Compound, Method, Remark, Minimum bond length from adsorbed-species molybdenum to surface nitrogen [angstrom], Nearest-neighbor distance from adsorbate Mo to surface Mo [angstrom], Minimum bond length from adsorbed-species phosphorus to surface molybdenum [angstrom], Minimum bond length from adsorbed-species fluorine to surface molybdenum [angstrom], Minimum bond length from adsorbed-species nitrogen to surface molybdenum [angstrom], Length of the longest Mo-P bond within the adsorbed species [angstrom]
"Mo2N(001) slab (β phase, Mo/N termination) with Mo(NH2)(PF3)4 adsorbed", rev-vdW-DF2, "some starts fell apart, so it may be short-lived", 2.14, 2.94, 2.29, 2.22, 2.16, 3.09